DFT results

Fe<sub>4</sub>CoMnO<sub>8</sub> in #216
functional: PBE+U
remark: doubtful: it includes the strain energy of another functional's geometry
energy of mixing ΔE<sub>mix</sub> (reference states: CoFe<sub>2</sub>O<sub>4</sub> and MnFe<sub>2</sub>O<sub>4</sub>, both in space group Fd-3m): 30.25 meV per atom